| Formula | Symmetry | System | Theory | Result |
|---|---|---|---|---|
| D022-TiNi3 | - | - | revTPSS | density of states within about 0.2 eV of the Fermi energy 0.784 states/eV per atom; avg. Fermi velocity vF 2.233 10⁵ m/s |
| Fe5Co4Pt | P4/mmm | +3.6% uniaxial strain along [001], other dimensions held | PET-OMat-S (machine-learned potential) | strain energy 11.04 meV per atom; uniaxial stress (tension positive) 8.018 GPa |